Calculated properties

Within HSE06, AgLi2AsS4 in #121 is found to have a volume of 21.0 Å³ per atom.
Within r²SCAN+SOC, SnZn2HgS4 in P-42m is found to have a volume of 24.1 Å³ per atom.
Pt4CuSn in C2/m was studied in PBEsol, where its volume equals 15.3 Å³ per atom.
Pd4Au3 in C2/m was studied in PET-OMAD-S (machine-learned potential), where its volume equals 15.5 Å³ per atom.